At the MACE-MPA-0 (machine-learned potential) level, BeCd4S5 (#82) shows a C44 of 29.27 GPa, a Voigt-Reuss-Hill Poisson ratio ν_VRH of 0.330, a polycrystalline longitudinal sound velocity of 4.322 km s⁻¹, a polycrystalline transverse sound velocity of 2.175 km s⁻¹ and a Debye temperature ΘD from the average sound velocity of 254.7 K. According to GGA-PBEsol, Mg2Hg2ZnS5 (#8) has a Debye temperature ΘD from the average sound velocity of 233.4 K. At the HSE12 level, Hf2Mo (Cmcm) shows a DOS within ~0.2 eV of EF of 0.679 states/eV per atom. At the HSE level, YLaPdCu (#216) (at the lattice parameters of YScPdCu) shows a computed bandgap energy of 0.00 eV.